compound  system  method  remark  net Co growth per cycle (100 °C) [atoms/nm²]  net Si growth per cycle (100 °C) [atoms/nm²]
thermally activated (plasma-free) ALD of CoSi2 on CoSi2(110) exposing both Co and Si, half-cycles in the order CoH(PF3)4, SiH3CH3  doses: 10 Pa for 2 s then 100 Pa for 10 s, with 5 s purges  a mean-field microkinetic model on RPBE//rev-vdW-DF2 (worse than guessing on published processes)  this model missed its lab check; growth from the precursor alone may be false; some by-products' volatility is assumed; saturation is unsure, as dense layers rebuild the surface; no growth of CoSi2, with solid SiC favoured; that may be false, as this functional puts deposition too far uphill; not yet steady  0.00  0.0081